- AgPtO₂ in P2/m: r²SCAN G 28 GPa, Young's modulus E 80 GPa
- LiGaSi₂O₆ in C2/c: r²SCAN G 70 GPa, Young's modulus E 178 GPa